We ran PBEsol on Pb(In) (next to 2 As and 2 P) in In4PAs3 (Amm2) (doped with 12.5% lead) and found that its theoretical gap between filled and empty levels is 0.000 eV.
We ran r2SCAN+D3(BJ) on Sb(S) (site 3 of 4) in ZrSn3S8 (C2/m) (doped with 6.25% antimony) and found that its theoretical gap between filled and empty levels is 0.000 eV.
We ran PBEsol on Vac(Ge)[0] (site 3 of 7) in Ge7Si (P3m1) (supercell of 32 atoms) and found that its theoretical gap between filled and empty levels is 0.000 eV.
When Vac(Si)[0] (site 1 of 5) in SnSi13 (R3) (supercell of 42 atoms) is calculated with LDA, the theoretical gap between filled and empty levels is 0.000 eV.